DFT results

formula	space group	system	method	remark	surface energy [J/m²]
BeZnSn₂As₄ (beryllium zinc tin arsenide)	I-42m	(100)-oriented surface, 5.8 Å film	LDA	doubtful: it includes the strain energy of another functional's geometry	0.95
intermetallic ZrGa₂Al	I-4m2	(100)-oriented surface, 3.9 Å film	MACE-MPA-0 (machine-learned potential)	-	1.45